Calculated properties

| Compound | System | Functional | Atomic-sphere-projected spin magnetic moment of the molybdenum at 137.81 fs into the trajectory [μB] | Atomic-sphere-projected spin magnetic moment of the molybdenum at 177.04 fs into the trajectory [μB] | Atomic-sphere-projected spin magnetic moment of the molybdenum at 229.35 fs into the trajectory [μB] |
|---|---|---|---|---|---|
| initially clean Mo(110) surface with F at a coverage of 3.6 × 10¹⁴ cm⁻² | recoil ejection of Mo from the surface, surface-normal outward recoil, E_r = 8.331 eV, Mo with 10 Mo-Mo / 1 Mo-F bonds to the surface, 1.43 Å below the topmost atom, lateral cell 0.84 nm², 0 K, one trajectory | r²SCAN molecular dynamics | 4.44 | 4.51 | 4.55 |